- Pd$_3$CuGe$_2$ (No. 72): r2SCAN unscreened plasma energy of free electrons 5.16 eV, least unscreened plasma energy over polarisations 4.53 eV, lowest plasmon 16.36 eV, plasmonic quality −ε1/ε2 at 633 nm 0.37, sunlight absorbed by an opaque piece 38 %, daylight through a 10 nm film 30 %
- ZrVRu$_2$ (No. 225): r2SCAN unscreened plasma energy of free electrons 3.59 eV, lowest plasmon 10.43 eV, sunlight absorbed by an opaque piece 40 %, daylight through a 10 nm film 12 %, mean interband ε2 from 800 to 2500 nm 40
- CaIrIn$_4$ (No. 63): r2SCAN unscreened plasma energy of free electrons 4.61 eV, least unscreened plasma energy over polarisations 3.87 eV, lowest plasmon 12.12 eV, plasmonic quality −ε1/ε2 at 633 nm 0.30, sunlight absorbed by an opaque piece 34 %, daylight through a 10 nm film 24 %
- ZnInP (R-3m): r2SCAN unscreened plasma energy of free electrons 3.79 eV, least unscreened plasma energy over polarisations 3.13 eV, lowest plasmon 0.85 eV, width of clear window above plasmon 0.00 eV, sunlight absorbed by an opaque piece 47 %, daylight through a 10 nm film 16 %
- CsRu$_2$O$_8$ (No. 166): r2SCAN unscreened plasma energy of free electrons 0.78 eV, lowest plasmon 0.58 eV, width of clear window above plasmon 2.39 eV, sunlight absorbed by an opaque piece 84 %, daylight through a 10 nm film 92 %, width of hyperbolic range 0.02 eV
- Pt$_2$RhIn (No. 119): r2SCAN unscreened plasma energy of free electrons 4.78 eV, least unscreened plasma energy over polarisations 4.44 eV, lowest plasmon 20.72 eV, plasmonic quality −ε1/ε2 at 633 nm 0.04, sunlight absorbed by an opaque piece 37 %, daylight through a 10 nm film 16 %
- Sr$_2$CuZn$_4$Si$_3$ (No. 115): r2SCAN unscreened plasma energy of free electrons 4.22 eV, least unscreened plasma energy over polarisations 2.91 eV, lowest plasmon 13.37 eV, sunlight absorbed by an opaque piece 48 %, daylight through a 10 nm film 23 %, width of hyperbolic range 0.06 eV
- DyNiGa$_4$ (No. 63): r2SCAN unscreened plasma energy of free electrons 4.82 eV, least unscreened plasma energy over polarisations 3.65 eV, lowest plasmon 14.66 eV, plasmonic quality −ε1/ε2 at 633 nm 0.12, sunlight absorbed by an opaque piece 36 %, daylight through a 10 nm film 17 %